Simulation summary

r2SCAN with HSE06 band edges run on orthorhombic ZnSiN2 (Pna21), N vacancy, site 4a at 0.11 0.15 0.41 (remark: further charges may be stable) finished: no. of unpaired electrons for defect charge +3 = 0.00, no. of unpaired electrons for defect charge +1 = 0.00, no. of unpaired electrons for defect charge 0 = 1, no. of unpaired electrons for defect charge -1 = 0.00, no. of unpaired electrons for defect charge -2 = 1
r2SCAN+rVV10 with HSE06 band edges run on C12H16CaK2N12O16 (C2/m, monoclinic), antisite Ca on the K sublattice (remark: further charges may be stable) finished: no. of unpaired electrons for defect charge +1 = 0.00, no. of unpaired electrons for defect charge 0 = 1
r2SCAN with HSE06 band edges run on Ba2SrO3 (Immm), K on Ba's site (remark: further charges may be stable) finished: no. of unpaired electrons for defect charge 0 = 1, no. of unpaired electrons for defect charge -1 = 0.00
r2SCAN with HSE06 band edges run on Ag3Cu3P2S8 (P1, triclinic), substitutional Cl impurity at the S site, Wyckoff site 1a, x = 0.4, y = 0.5, z = 0.78 finished: no. of unpaired electrons for defect charge +1 = 0.00, no. of unpaired electrons for defect charge 0 = 1, no. of unpaired electrons for defect charge -1 = 0.00
r2SCAN with HSE06 band edges run on GaVO4 (C2/m, monoclinic), vacancy on the vanadium sublattice finished: no. of unpaired electrons for defect charge -4 = 1, no. of unpaired electrons for defect charge -5 = 0.00
r2SCAN+rVV10 with HSE06 band edges run on Sn(IO3)4 (P-1, triclinic), O self-interstitial finished: no. of unpaired electrons for defect charge +3 = 1, no. of unpaired electrons for defect charge +2 = 0.00, no. of unpaired electrons for defect charge +1 = 1, no. of unpaired electrons for defect charge 0 = 0.00, no. of unpaired electrons for defect charge -2 = 0.00
r2SCAN with HSE06 band edges run on La2SiO5 (C2/c, monoclinic), substitutional N impurity at the O site, on the 8f position with (x, y, z) = (0.2, 0.44, 0.43) finished: no. of unpaired electrons for defect charge +1 = 2, no. of unpaired electrons for defect charge 0 = 1, no. of unpaired electrons for defect charge -1 = 0.00
r2SCAN+rVV10 with HSE06 band edges run on o'-P2O5 (Pnma, orthorhombic), substitutional N impurity at the O site, Wyckoff site 4c, atomic coordinates 0.23, 0.25, 0.01 (remark: further charges may be stable) finished: no. of unpaired electrons for defect charge 0 = 1, no. of unpaired electrons for defect charge -1 = 0.00